[PBEsol] AgSbSe2 (Pnma), at the lattice parameters of AgSbS2: average nearest-neighbor distance ⟨dNN⟩ = 2.532 Å, mean distance between the Se site and its first-shell neighbors = 2.588 Å
[r²SCAN] intermetallic Ni4Mg3In5 (P-43m), at the lattice parameters of Pt4Mg3In5: average nearest-neighbor distance ⟨dNN⟩ = 2.731 Å, average Ni-site bond length (8 nearest neighbors) = 2.747 Å
[r²SCAN] intermetallic PtNi2Pb (I-4m2), at the lattice parameters of PtNi2Ga: average nearest-neighbor distance ⟨dNN⟩ = 2.585 Å, average Pb-site bond length (12 nearest neighbors) = 2.608 Å
[HSE06] PbCd2S2Se (P1), at the lattice parameters of Cd2HgS2Se: average nearest-neighbor distance ⟨dNN⟩ = 2.653 Å, average Pb-site bond length (2 nearest neighbors) = 2.903 Å
[r²SCAN] gallium aluminum arsenide (Ga3AlAs4) (P-43m), at the lattice parameters of Ga3AlP4: average nearest-neighbor distance ⟨dNN⟩ = 2.362 Å, average As-site bond length (4 nearest neighbors) = 2.363 Å
[r²SCAN] Rb3WO3F3 (R3), +1.5% shear strain between [1-100] and [11-20]: average nearest-neighbor distance ⟨dNN⟩ = 2.176 Å, shortest F–neighbor distance in the first coordination shell = 2.086 Å, maximum first-shell bond length around fluorine = 2.092 Å
[r²SCAN] intermetallic CoCuSn8 (C222), at the lattice parameters of CuPtSn8: average nearest-neighbor distance ⟨dNN⟩ = 2.715 Å, average Co-site bond length (8 nearest neighbors) = 2.706 Å
[r²SCAN] intermetallic RhZn2Ga (P4/mmm), at the lattice parameters of RhCu2Ga: average nearest-neighbor distance ⟨dNN⟩ = 2.544 Å, average Zn-site bond length (12 nearest neighbors) = 2.619 Å
[HSE06] LiLu2RuO6 (P21/c), -2.4% uniaxial strain along [010], other dimensions held: average nearest-neighbor distance ⟨dNN⟩ = 1.987 Å, shortest Lu–neighbor distance in the first coordination shell = 2.174 Å, maximum first-shell bond length around lutetium = 2.802 Å
[r²SCAN] lanthanum copper silicide (LaCu2Si) (R-3m), at the lattice parameters of LaNi2Si: average nearest-neighbor distance ⟨dNN⟩ = 2.527 Å, average Cu-site bond length (6 nearest neighbors) = 2.438 Å
[r²SCAN] intermetallic NiTa7 (P4/mmm), at the lattice parameters of TiTa7: average nearest-neighbor distance ⟨dNN⟩ = 2.845 Å, average Ni-site bond length (8 nearest neighbors) = 2.835 Å
[r²SCAN] intermetallic Pt2CuLi (Fm-3m), at the lattice parameters of Pt2CuZn: average nearest-neighbor distance ⟨dNN⟩ = 2.610 Å, average Li-site bond length (8 nearest neighbors) = 2.610 Å
[r²SCAN] platinum phosphide (PtP2) (Pa-3), at the lattice parameters of PtAs2: average nearest-neighbor distance ⟨dNN⟩ = 2.347 Å, average P-site bond length (4 nearest neighbors) = 2.460 Å
[r²SCAN] intermetallic WPd2Ag (P4/mmm), under biaxial strain of +1.5% in the (001) plane, other dimensions fixed: average nearest-neighbor distance ⟨dNN⟩ = 2.764 Å, shortest Ag–neighbor distance in the first coordination shell = 2.839 Å, maximum first-shell bond length around silver = 2.912 Å
[r²SCAN+rVV10] lead bismuth sulfide (Pb3Bi2S6) (R-3m), at the lattice parameters of Pb3Bi2Se6: average nearest-neighbor distance ⟨dNN⟩ = 2.907 Å, mean distance between the S site and its first-shell neighbors = 2.958 Å
[r²SCAN] Sn2OFBr (Cmme), strained +5.4% in shear between [010] and [001]: average nearest-neighbor distance ⟨dNN⟩ = 2.404 Å, shortest Sn–neighbor distance in the first coordination shell = 2.236 Å, maximum first-shell bond length around tin = 2.650 Å
[PBEsol] K2AgNbO4 (I-4), on the lattice of K2NaNbO4: average nearest-neighbor distance ⟨dNN⟩ = 2.112 Å, average Ag-site bond length (4 nearest neighbors) = 2.305 Å
[r²SCAN] vanadium germanide (V5Ge) (Cmmm), at the lattice parameters of Nb5Ge: average nearest-neighbor distance ⟨dNN⟩ = 2.813 Å, mean distance between the V site and its first-shell neighbors = 2.994 Å
[PBEsol] sodium silver selenide (NaAgSe) (Cmme), at the lattice parameters of NaAgS: average nearest-neighbor distance ⟨dNN⟩ = 2.513 Å, average Se-site bond length (2 nearest neighbors) = 2.409 Å
[PBEsol] HfSn3O8 (Pm), on the lattice of HfTi3O8: average nearest-neighbor distance ⟨dNN⟩ = 1.966 Å, average Sn-site bond length (5 nearest neighbors) = 2.013 Å
[r²SCAN] gallium aluminum arsenide (GaAl3As4) (P-43m), under biaxial strain of +3% in the (001) plane, other dimensions fixed: average nearest-neighbor distance ⟨dNN⟩ = 2.505 Å, shortest Ga–neighbor distance in the first coordination shell = 2.513 Å, maximum first-shell bond length around gallium = 2.513 Å
[PBEsol] manganese telluride (MnTe) (Cmc21), +2.4% [100] uniaxial strain, lateral dimensions fixed: average nearest-neighbor distance ⟨dNN⟩ = 2.673 Å, shortest Te–neighbor distance in the first coordination shell = 2.673 Å, maximum first-shell bond length around tellurium = 2.688 Å
[r²SCAN] barium strontium magnesium telluride (BaSrMgTe3) (Cmcm), at the lattice parameters of BaCaMgTe3: average nearest-neighbor distance ⟨dNN⟩ = 2.969 Å, average Sr-site bond length (6 nearest neighbors) = 3.262 Å
[r²SCAN] Zr2VIn3 (R-3m), on the lattice of Zr2VAl3: average nearest-neighbor distance ⟨dNN⟩ = 2.803 Å, average In-site bond length (6 nearest neighbors) = 2.657 Å
[r²SCAN] Ga5N3As2 (R3m), under biaxial strain of +2% in the (10-10) plane, other dimensions fixed: average nearest-neighbor distance ⟨dNN⟩ = 2.087 Å, shortest N–neighbor distance in the first coordination shell = 1.951 Å, maximum first-shell bond length around nitrogen = 2.138 Å
[HSE06] Zn3Cd3SeTe5 (P3m1), +3% [0001] uniaxial strain, lateral dimensions fixed: average nearest-neighbor distance ⟨dNN⟩ = 2.717 Å, shortest Zn–neighbor distance in the first coordination shell = 2.515 Å, maximum first-shell bond length around zinc = 2.720 Å
[r²SCAN] manganese yttrium bismuth oxide (Mn2YBiO6) (R3), at the lattice parameters of Mg2YBiO6: average nearest-neighbor distance ⟨dNN⟩ = 2.048 Å, average Mn-site bond length (6 nearest neighbors) = 2.029 Å
[r²SCAN] cadmium manganese telluride (CdMnTe2) (Pmm2), at the lattice parameters of CdZnTe2: average nearest-neighbor distance ⟨dNN⟩ = 2.728 Å, average Mn-site bond length (4 nearest neighbors) = 2.704 Å
[r²SCAN] La2AsTe (R-3m), under biaxial strain of +1% in the (11-20) plane, other dimensions fixed: average nearest-neighbor distance ⟨dNN⟩ = 3.132 Å, shortest As–neighbor distance in the first coordination shell = 3.070 Å, maximum first-shell bond length around arsenic = 3.086 Å
[r²SCAN] marcasite-type FeSe2, under biaxial strain of +3% in the (010) plane, other dimensions fixed: average nearest-neighbor distance ⟨dNN⟩ = 2.382 Å, shortest Se–neighbor distance in the first coordination shell = 2.382 Å, maximum first-shell bond length around selenium = 2.583 Å
[r²SCAN] intermetallic Nb5Cu (Cmmm), at the lattice parameters of V5Cu: average nearest-neighbor distance ⟨dNN⟩ = 2.482 Å, mean distance between the Nb site and its first-shell neighbors = 2.718 Å
[PBEsol] RbICl (P1), at the lattice parameters of KICl: average nearest-neighbor distance ⟨dNN⟩ = 2.947 Å, mean distance between the Rb site and its first-shell neighbors = 3.523 Å